DFT results

bare monoclinic ZrO2(-111), surface Zr atom (bonded to 6 O, and to Br of the adsorbate; 0.8 Å below the adsorbate-free surface's top heavy atom) beside reacted Br2 (split into Br (on Zr) and Br (on O and Zr)), coverage 0.75 per nm² by PBEsol ΔSCF on r2SCAN+rVV10 geometries (remark: its lab check passed, but had no case like this; its calibration, in a metal, may not carry over; other products may be lower; less sure for a transition metal in a compound) => core-level Zr 3d5/2 binding energy (from the vacuum level of the adsorbate-free surface, calibrated to one measured line) 186.34 eV